Computed values

| crystal | symmetry | method | result |
|---|---|---|---|
| K₂AgF₅ | P4/mmm | r²SCAN | density ρ 3.19 g/cm³; cohesion energy 3.25 eV atom⁻¹ |
| SrAlTaO5 | C2/c | HSE | formation enthalpy -3.16 eV atom⁻¹ |